First-principles data

[r2SCAN meta-GGA] rock-salt scandium monosulphide (Fm-3m, cubic): DOS near EF (about ±0.2 eV) = 0.518 states/eV per atom, Fermi velocity averaged over the Fermi surface = 7.493 10⁵ m/s
[DFT (PBE)] HfW2TiSi4 (Pmm2), at 10 GPa: DOS near EF (about ±0.2 eV) = 0.387 states/eV per atom